{"formula": "Y_i in amorphous WSi2", "case": "relaxed from the largest voids, site-averaged", "xc": "RPBE on r2SCAN geometries", "remark": "the same calculation in r2SCAN missed its lab check; a learned potential made the glass; other atoms move most in some hops; single hops understate the barrier to diffusion", "single-hop diffusion barrier, easiest hop [eV]": 1.56, "insertion energy at the transition state of the easiest hop, with respect to bulk Y [eV]": 0.50}
{"formula": "Pt_i in amorphous Ni60Nb40", "case": "relaxed from the largest voids, site-averaged", "xc": "DFT-r2SCAN", "remark": "this method missed its lab check; a learned potential made the glass; single hops understate the barrier to diffusion", "single-hop diffusion barrier, easiest hop [eV]": 1.47}
{"formula": "an extra Ta atom in amorphous W50Si20N30", "case": "relaxed from the largest voids, mean over sites", "xc": "RPBE on r2SCAN geometries", "remark": "the same calculation in r2SCAN missed its lab check; a learned potential made the glass; other atoms move most in some hops; a lower path may be missing; some hops don't start from their lowest state; single hops understate the barrier to diffusion", "single-hop diffusion barrier, easiest hop [eV]": 2.40}
{"formula": "Ta_i in amorphous Hf41Si11N48", "case": "relaxed from the largest voids, site-averaged", "xc": "RPBE on r2SCAN geometries", "remark": "the same calculation in r2SCAN missed its lab check; a learned potential made the glass; other atoms move most in some hops; single hops understate the barrier to diffusion", "single-hop diffusion barrier, easiest hop [eV]": 1.32, "insertion energy at the transition state of the easiest hop, with respect to bulk Ta [eV]": 2.29}